Simulation summary

harmonic transition-state theory on optB88-vdW//rev-vdW-DF2 run on breakup of surface-bound RhH(PF3)4 into adsorbed RhH(PF3)3 and PF3 fragments on the (111) face of rhodium already carrying 5.7 NH per square nanometer, periodic surface cell of 1.57 square nanometres (remark: the same calculation in rev-vdW-DF2 missed its lab check on clean surfaces' barriers; an adsorbed state may be short-lived; may be too fast, as any rise to the separated fragments isn't counted) finished: log10 of the forward rate constant in s⁻¹ (200 °C) = 11.1, log10 of the forward rate constant in s⁻¹ (300 °C) = 11.3, log10 of the forward rate constant in s⁻¹ (400 °C) = 11.5
harmonic transition-state theory on rev-vdW-DF2 run on the reaction H2O* → OH* + H* on Ir(211) precovered with 1.6 (MeCp) per nm², 1.82 nm² cell (remark: this method missed its lab check on clean surfaces' barriers) finished: log10 of the forward rate constant in s⁻¹ (200 °C) = 8.4, log10 of the forward rate constant in s⁻¹ (300 °C) = 9.1, log10 of the forward rate constant in s⁻¹ (400 °C) = 9.6, log10 of the backward rate constant in s⁻¹ (300 °C, per site at unit coverages) = 2.4
harmonic transition-state theory on rev-vdW-DF2 run on the reaction MoCp(CO)2(NO)* + O* → Mo(cyclo[CCHCHCHCH])(CO)2(NO)* + OH* on Mo(110) precovered with 4.6 O per nm², 1.75 nm² cell (remark: this method missed its lab check on clean surfaces' barriers; the barrier may be too high, as the path starts above the reactants' lowest state; may be too fast, as any rise to the separated fragments isn't counted) finished: log10 of the forward rate constant in s⁻¹ (200 °C, per site at unit coverages) = -16.7, log10 of the forward rate constant in s⁻¹ (300 °C, per site at unit coverages) = -11.4, log10 of the forward rate constant in s⁻¹ (400 °C, per site at unit coverages) = -7.7